When a t-ZrO₂ (110) slab in vacuum (P42/nmc, 6 cation layers) (Miller indices referred to a 3.6 × 3.6 × 5.2 Å cell, 1 HCl adsorbed per 26 Å² surface cell on each side) is calculated with r²SCAN on r²SCAN+rVV10 geometries (remark: not checked against measurements; the film left that phase as it relaxed, and what it became depends on the search; sensitive to the arrangement of H), the magnitude of the vacuum potential step across the slab is 0.00 eV.

We ran PBEsol on r²SCAN+rVV10 geometries on a free-standing (100) film of 6 cation layers cut from antipolar orthorhombic (Pbca) Hf0.5Zr0.5O2 (indexed on a 10.0 × 5.2 × 5.1 Å cell, Hf and Zr in alternate planes, with 2 × (O replaced by NH) on each face per 27 Å² cell) (remark: not checked against measurements; sensitive to the arrangement of H) and found that its magnitude of the vacuum potential step across the slab is 0.00 eV.

When a slab model of the orthorhombic Pca21 HfO₂ (100) surface (free-standing, 6 cation layers) (P ∥ c, 2 HF(ads) per face, 25 Å² cell) is calculated with LDA on r²SCAN+rVV10 geometries (remark: not checked against measurements; sensitive to the arrangement of H), the magnitude of the vacuum potential step across the slab is 0.00 eV.